alpha-quartz GeO2 [P3121] | GW (G0W0@r2SCAN) | calculated widest gap near the Fermi level 6.448 eV | calculated gap between filled and empty levels 6.448 eV; vs observed: band gap = 6.6 eV (hexagonal, quartz type)
Hf6Fe5Ni [C2/m], Os atom occupying a Fe lattice site (site 2 of 3), 1 in every 10 substituted | r2SCAN+rVV10 | density of states within about 0.4 eV of the Fermi level 0.564 states/eV per atom
ordered TiTa2.5Nb0.5 [I4/mmm], neutral Nb on the Ti site, 32-atom cell, μi = μi(pure element) | MACE-MPA-0 (machine-learned potential) | formation energy -0.25 eV
RbLiPdF6 [P312], (11-20) surface plane, slab thickness = 7.9 Å | PET-MAD-S 1.6 (machine-learned potential) | surface energy 0.93 J/m2
TiW2 [I4/mmm], (001) surface plane, slab thickness = 9.5 Å | EAM (force field) | surface energy 3.38 J/m2
TaSi3C4 [P3m1], N substituting for C (site 3 of 4), 1 in 16 | r²SCAN | substitution energy -0.82 eV
IrCo [Pnma], (001) surface plane, slab thickness = 10.3 Å | HISS | calculated band gap 0.00 eV
MgGaAlSe2Te2 [P1] | PBEsol | bulk modulus 31 GPa
HfZr3O [R-3m], N atom occupying an O lattice site, 1 in every 7 substituted | r²SCAN | substitution energy 1.85 eV
Cu5S4 [I-42m], neutral Cu vacancy (site 2 of 3), 36-atom cell | PBEsol | density of states within about 0.4 eV of the Fermi level 0.672 states/eV per atom
TaCo5Al4 [P4/mmm] | PBEsol | volume 11.8 Å³/atom
Zr4N3 [I4/mmm], (100) surface plane, slab thickness = 6.8 Å | r2SCAN+D3(BJ) | surface energy 1.92 J/m2